{"compound": "Co deposition on the (0001) face of Co via thermal ALD half-cycles of Co(acac)2 and O₃", "system": "doses: 10 Pa for 2 s then 100 Pa for 10 s, with 5 s purges, acac: acetylacetonate", "method": "a mean-field microkinetic model on rev-vdW-DF2 (worse than guessing on published processes)", "remark": "this model missed its lab check; the growth of metal is probably false, as such processes give oxides; may miss an oxide, with no Hubbard U; the model has no sink for the precursor's carbon, so any that stays limits growth; saturation is unsure, as dense layers rebuild the surface; self-limited growth", "net Co loading per cycle at T = 300 °C [atoms/nm²]": 2.5, "net Co loading per cycle at T = 400 °C [atoms/nm²]": 2.7}
{"compound": "thermal ALD of CoSi2 on Co/Si-terminated CoSi2(110) from Co(EtCp)2, then SiCl4, then H2", "system": "doses: 10 Pa for 2 s then 100 Pa for 10 s then 100 Pa for 10 s, with 5 s purges", "method": "a mean-field microkinetic model on r2SCAN+rVV10//rev-vdW-DF2 (worse than guessing on published processes)", "remark": "this model missed its lab check; growth from the precursor alone may be false; the model has no sink for the precursor's carbon, so any that stays limits growth; some by-products' volatility is assumed; no growth of CoSi2, with solid SiC favoured; that may be false, as this functional puts deposition too far uphill", "net Co loading per cycle at T = 400 °C [atoms/nm²]": 0.063, "net Si loading per cycle at T = 400 °C [atoms/nm²]": 0.12}